Crystal; Case; Functional; Remark; Log10 of the uptake rate on Cu(111) over that on Si3N4 (150 °C)
bare Cu(111) surface versus an amorphous Si3N4 surface with 4.3 NH2 per nm² and 4.3 NH per nm²; initial uptake of tetrakis(tert-butoxo)hafnium with no inhibitor, P_prec = 10 Pa; transition-state theory on rev-vdW-DF2//r²SCAN+rVV10 (no better than guessing on published processes); "this method missed its lab check on sticking probabilities; first steps on ideal surfaces, not a film's selectivity; one patch of a glass that a learned potential made; the slab has a lower form; this approach missed its lab check on selectivity"; -2.0